Simulation summary

compound	case	theory	remark	result
the reaction SiHI2* → SiI2* + H* on Si-terminated IrSi(011) (axes b < a < c)	-	RPBE//rev-vdW-DF2	-	activation barrier from the adsorbed reactant 0.47 eV
BuNH2 adsorbed on bare monoclinic WO3(001)	coverage 0.92 per nm², intact	r²SCAN+rVV10	-	shortest bond from adsorbate N to surface W 2.34 Å; shortest hydrogen bond (N-H···O, from the adsorbate's H to the acceptor) 2.10 Å; largest change in C-N bond length on adsorption 0.027 Å; largest change in C-C bond length on adsorption -0.012 Å
non-crystalline In–Ga–Zn oxide with [In]:[Ga]:[Zn] = 1:2:1	O atom (bonded to 2 In and 2 Zn; 3.38 Å from the defect) at an O vacancy (charge +2; the missing O was bonded to 2 In and 1 Ga; nearest metals Ga at 2.0 Å, In at 2.0 Å, In at 2.9 Å, In at 3.4 Å and Ga at 3.5 Å)	LAK on r²SCAN geometries	such values missed their lab check; a learned potential made the glass; includes a lasting rearrangement of the glass	quadrupole coupling C_Q of ¹⁷O -2.37 MHz
a single Pd adatom on Ta(110)	-	RPBE	the same calculation in r2SCAN+rVV10 missed its lab check on metal adatoms	adsorption energy from the free atom (negative if bound) -4.389 eV
aqueous cleavage of the In-O bond of In(OH)2(H2O)-OZn(OH)(H2O)2 (a cluster model of an oxide of In, Ga, Zn or Sn, such as IGZO or ITO) by water	3 further explicit waters, in pure water, hydrolysis	LC-ωPBE-D3(BJ)/SMD//B3LYP-D4	this method missed its lab check; includes the metal's uptake of water; the metal may hold too few waters; forms with a further bridge, which can be much lower, were left out	Gibbs energy of the reactant complex relative to the separated reactants (25 °C) -8.9 kJ/mol; Gibbs energy of the transition state relative to the separated reactants (In-O breaks, 25 °C) 30.9 kJ/mol; Gibbs energy of the product complex relative to the separated reactants (25 °C) 9.2 kJ/mol
the reaction CHNH* → HCN* + H* on Co/Si-terminated CoSi2(110)	-	RPBE//rev-vdW-DF2	-	activation barrier from the adsorbed reactant 1.44 eV
gaseous AlH2(iBu)	name: dihydrido(isobutyl)aluminium	PBE0-D3(BJ)//ωB97X-D3(BJ)	-	vertical ionization energy 9.42 eV; adiabatic ionization energy 8.47 eV
ZB GaAs	Ru at an interstitial site	r²SCAN with HSE06 band edges	a lower state may be missing; spin-orbit coupling matters here, and is left out; less sure for a partly filled d or f shell	transition level above valence band (+1/0) 0.57 eV; transition level below conduction band (+1/0) 0.79 eV